Simulation summary

crystal	case	method	remark	result
HCHO adsorbed at the Si-terminated (011) face of MnP-structured RhSi, with axes b < a < c	-	RPBE//rev-vdW-DF2	the same calculation in rev-vdW-DF2 missed its lab check	E$_{ads}$ (negative if bound) -0.96 eV; formation energy relative to CH$_{4}$(g), H$_{2}$O(g) and H$_{2}$(g) 1.41 eV
Ru(EtCp)2 adsorbed on chlorinated monoclinic HfO2(-111), with 2.3 terminal Cl and 6.9 bridging Cl per nm²	coverage 0.76 per nm², intact	rev-vdW-DF2//r²SCAN+rVV10	not checked against measurements	adsorption energy E$_{ads}$ (negative = exothermic) -0.61 eV
BI$_{3}$ on Mo(111)	-	RPBE//rev-vdW-DF2	the same calculation in rev-vdW-DF2 missed its lab check	E$_{ads}$ (negative if bound) -0.92 eV; formation energy relative to HI(g), BH$_{3}$(g) and H$_{2}$(g) -2.39 eV
TMA precursor adsorbed on bare Cu(111)	coverage 1.14 per nm², intact	RPA@PBEsol//r²SCAN+rVV10	not checked against measurements; the RPA's k-mesh may be too coarse; counts from the monomer, though the vapour can be largely dimers	adsorption energy E$_{ads}$ (negative = exothermic) -0.50 eV